Computed values

Fe3CoNi8 (Cmmm), +1.5% biaxial strain in the (001) plane, other dimensions held by MEAM (force field) -> strain energy 6.504 meV per atom, mean in-plane stress σ_∥ (positive = tensile) 5.950 GPa
NbSn2SSe5 (No. 156), at 6 GPa by HSE06+D3(BJ) -> mean density of states in a window of roughly ±0.2 eV centred on E_F 0.188 states/eV per atom